First-principles data

Crystal  Symmetry  Method  Remark  Net magnetic moment [μB/atom]
PtGaAlO5  C2/m  DFT (r2SCAN)  -  0.00
triclinic BiAuO(SO$_{4}$)  P$\bar{1}$  r2SCAN+rVV10  -  0.00
NbGe6  P21/c  DFT (r2SCAN)  -  0.00
Ge3O5  Pmn21  DFT (r2SCAN)  -  0.00
triclinic Al$_{6}$TaV$_{3}$O$_{16}$  P1  hybrid DFT (HSE06)  the magnetic order is undecided  0.08
triclinic ScAs$_{3}$Se$_{6}$  P$\bar{1}$  r2SCAN+rVV10  -  0.00
monoclinic YScTe$_{3}$  C2/c  r2SCAN+rVV10  -  0.00
tetragonal scheelite BiVO$_{4}$  I4$_{1}$/a  r2SCAN+U+rVV10  -  0.00